Computed values

* HgCdZnO3 (C2/m, #12): DFT-PBEsol (remark: doubtful: the cell and its end members may not have kept one structure) energy of mixing from Cd2HgO3 and Zn2HgO3 in the R-3m structure 32.89 meV/atom